Task: estimate the r2SCAN with semicore states result for a Zn atom (bonded to 5 O at 1.97 to 2.26 Å) in a-InGaZnO4 (cooling rate 270 K/ps) (melt-quench model no. 8, without defects) (remark: such values missed their lab check; a learned potential made the glass).
Answer: quadrupole coupling C_Q of ⁶⁷Zn 20.1 MHz